1. tetragonal ordered In₀.₅Al₀.₅P (space group P-4m2), Mo on the In site: r2SCAN Q_Bader(Mo), q = +1 1.09 e